Simulation summary

Compound; Space group; Functional; Remark; Result
Ti6NiPt5; C2/m; r2SCAN; -; "NN Ti–Ni separation 2.72 angstrom; NN Ti–Pt separation 2.72 angstrom"
ZrTi2Ga2; P4/mbm; r2SCAN; -; "Zr 4d projected DOS at the Fermi level (states/eV per Zr atom) 0.89; Ti 3d projected DOS at the Fermi level (states/eV per Ti atom) 1.12; Ga 4s projected DOS at the Fermi level (states/eV per Ga atom) 0.008; Ga 4p projected DOS at the Fermi level (states/eV per Ga atom) 0.19"
Ag4TeO5; C2/c; r2SCAN; -; "hole effective mass at 10° from the c axis 4.6 mₑ; hole mass along the b-axis 5.8 mₑ; hole mass 10° off the bc-plane normal 12 mₑ"
ZrCuIn; F-43m; r2SCAN; -; "elastic constant C11 204 GPa; elastic constant C12 62.7 GPa; elastic constant C44 59.7 GPa"
CaIrZnGa; Cmc21; r2SCAN; -; "reflectivity at 450 nm 54 %; reflectivity at 550 nm 58 %; reflectivity at 633 nm 61 %; reflectivity at 650 nm 61 %"
LaZrTe3; C2/m; r2SCAN+rVV10; metallic, and in good metals electrons carry most of the heat; "Pugh ratio (K/G) 1.68; P-wave velocity V_P 3.65 km s⁻¹; shear wave velocity 2.10 km s⁻¹; mean sound velocity v_m 2.34 km s⁻¹; Debye temperature θ_D 221 K; theoretical minimum κ_L 0.44 W/m-K"
VMoCrMn; F-43m; r2SCAN; -; "real dielectric function ε_1(633 nm) 11; optical dielectric constant (imaginary part, 633 nm) 33"
TlAgCoCl4; I-4; r2SCAN+U+rVV10; -; "magnitude of the Co spin magnetic moment with spin-orbit coupling 2.60 μB; total spin moment (SOC included) 3.00 μB per formula unit"